Calculated properties

Ra2Sr2Sb2O (space group I4/mmm) / r2SCAN+rVV10 / electron density of states mass 0.30 m_e / effective density of conduction states at 300 K 4.1e+18 per cm³ / distance to the next conduction band 1.02 eV / hole mass 0.33 m_e / hole density of states mass 0.76 m_e / effective density of valence states at 300 K 1.7e+19 per cm³
Y2V2O7 (space group P-1) / r2SCAN+U / electron density of states mass 5.0 m_e / effective density of conduction states at 300 K 2.8e+20 per cm³ / distance to the next conduction band of its spin 0.01 eV / distance to the conduction bottom of the other spin 0.48 eV / hole mass 6.4 m_e / hole density of states mass 6.3 m_e